Calculated properties

When gold(I) bromide (P42/ncm) is calculated with r²SCAN, the shear elastic modulus is 5 GPa and the Young's modulus E is 14 GPa.

When Li2Mn3CoNi3Ga2Ge (Imm2) is calculated with r²SCAN, the computed energy band gap is 0.0 eV.

When K2SeS4 (P41212) is calculated with r²SCAN, the net magnetic moment μ is 0.0 Bohr magnetons per atom.

When Be2GeS4 (I-42m) (temperature: 300) is calculated with Boltzmann equation in r2SCAN, the r2SCAN direction-averaged lattice thermal conductivity κ_L at room temperature is 24.7 W/(m K), the lattice contribution to the thermal conductivity along the least conducting axis at room temperature, calculated by solving the BTE with the r²SCAN functional is 21.73 W/(m K), the lattice thermal conductivity anisotropy ratio κ_max/κ_min at room temperature (BTE, r2SCAN) is 1.42, the mean ratio of phonon line width to phonon frequency at room temperature (DFT-BTE, r2SCAN) is 0.62 % and the fractional contribution of intermode tunnelling to κ_ph at room temperature from the phonon Boltzmann equation in r2SCAN is 0.36 %.

When Y2Si7O2 (R-3m) (temperature: 300) is calculated with Boltzmann equation in the hybrid HSE06, the average lattice thermal conductivity at room temperature from the Boltzmann transport equation (HSE06) is 18.18 W/(m K), the min. principal κ_L (300 K, BTE, HSE06) is 6.85 W/(m K), the ratio of maximum to minimum directional lattice thermal conductivity at room temperature from the Boltzmann transport equation with HSE06 is 3.48, the mean ratio of phonon linewidth to phonon frequency at room temperature from the Boltzmann equation with HSE06 force constants is 0.82 % and the relative coherence contribution to the lattice thermal conductivity at room temperature (BTE, HSE06) is 2.22 %.

We ran GGA-PBEsol on Sc3Ni2Si7 (Cmmm) and found that its shear elastic modulus is 66 GPa and its Young's modulus E is 168 GPa.

We ran GW (G0W0 from r2SCAN) on Sc(C2H3O3N2)(OH)F (P21) (start: r²SCAN) and found that its computed energy band gap is 8.1 eV.

We ran Boltzmann equation in PET-OMat, on a structure that the potential relaxed and DFT didn't on Mg7NiO8 (Fm-3m) (temperature: 300, grain: 20) and found that its average phonon thermal conductivity at room temperature from Boltzmann transport with an ML potential is 21.79 W/(m K), its κ_ph at room temperature along the most thermally conductive direction, from the BTE using a machine learning potential (MLP) is 21.79 W/(m K), its MLIP-BTE phonon thermal conductivity at room temperature, minimised over all directions is 21.79 W/(m K), its κ_ph anisotropy ratio (max/min, 300 K, MLFF + BTE) is 1.00, its mean phonon thermal conductivity κ_ph at room temperature for isotopically pure material (Boltzmann transport, machine-learned force field) is 23.06 W/(m K) and its average phonon broadening relative to mode frequency at room temperature from the BTE with a machine-learning force field is 1.02 %.

When MoO2F (I4/m) is calculated with r2SCAN+U, the bulk modulus K is 55 GPa.

When GdAsO (Imm2) is calculated with r²SCAN, the largest atomic magnetic moment is 6.84 μ_B, the saturation magnetic polarisation J_s is 0.00 T, the magnitude of the spin polarization at the Fermi level is 0.00 % and the energy change from FM to the most stable non-FM ordering is -5 meV per magnetic atom.

When ZnIn3SnP5 (C222) (temperature: 300) is calculated with Boltzmann equation in PET-MAD, on a structure that the potential relaxed and DFT didn't, the MLIP-BTE ratio of four-phonon to total scattering for heat-conducting modes at room temperature is 23.3 %, the thermal-conductivity-weighted median phonon mean free path at room temperature from the BTE with a machine-learning interatomic potential is 379.8 nm, the phonon thermal conductivity along a at room temperature from the BTE with MLIP force constants is 28.62 W/(m K), the phononic thermal conductivity κ_ph parallel to the crystallographic b axis at room temperature from the BTE with a machine learning potential (MLP) is 35.15 W/(m K) and the c-axis lattice thermal conductivity at room temperature from the Boltzmann transport equation with a machine-learned potential is 36.13 W/(m K).

When CuNb3O8 (P-1) (temperature: 300) is calculated with HSE, the κ_L along c at room temperature (HSE06, phonon BTE) is 3.18 W/(m K).